Formula  System  Functional  Distance from B to O (the 2 nearest O among the neighbors of B and of its starting site) [Å]  Stretching force constant between B and O (the 2 nearest O among the neighbors of B and of its starting site) [eV/Å²]  Distance from B to O (the 3rd to 4th nearest O among the neighbors of B and of its starting site) [Å]  Stretching force constant between B and O (the 3rd to 4th nearest O among the neighbors of B and of its starting site) [eV/Å²]  Distance from B to In (the 2 nearest In among the neighbors of B and of its starting site) [Å]  Stretching force constant between B and In (the 2 nearest In among the neighbors of B and of its starting site) [eV/Å²]
c-indium oxide  boron substitutional on oxygen, +5 charge state, B relaxes to an interstitial-like position next to the vacated site  GGA-PBEsol  1.47  12.1  1.51  8.6  2.70  4.6